Simulation summary

Within HSE12, the (101) Sc₄Zn surface [I4/mmm, No. 139] (slab thickness = 6.4 Å) is found to have a computed Eg of 0.00 eV.